Computed values

* amorphous Hf2Si2O5N2, reaction Si-O + HCl → Si-Cl + H-O of one molecule with one Si-O bond, at one 1.62 Å bond picked as typical, with the attacked Si bonded to 4 O, and the leaving O to 1 Si and 2 Hf at angles of 125° and 126° to the bond: rev-vdW-DF2 on r2SCAN+rVV10 geometries (remark: the same calculation in r2SCAN+rVV10 missed its lab check on reaction energies; a learned potential made the glass; other bonds change too; the search is unsure in glasses with a metal; the molecule falls apart with no barrier; the attacked bond doesn't fully break) energy change on reaction, starting from the free gas and the gas-free glass (negative when favoured) 2.63 eV